{"compound": "underdense amorphous InGaZnO₄ of density 5.53 g/cm³", "system": "Ga atom (bonded to 4 O; 3.68 Å from the defect) at an O vacancy holding two H (charge 0; as two H on metals; the missing O was bonded to 2 In, 1 Ga and 1 Zn; nearest metals Ga at 1.7 Å, Zn at 2.1 Å, In at 2.5 Å, In at 2.8 Å and Ga at 2.9 Å)", "method": "r2SCAN", "remark": "not checked against measurements; a learned potential made the glass; with the core hole its sign may differ", "initial-state Ga 1s core-level binding energy shift relative to the Ga average in the defect-free film [eV]": 0.01, "initial-state ΔBE(Ga 1s) vs. the same atom without the defect [eV]": -0.14}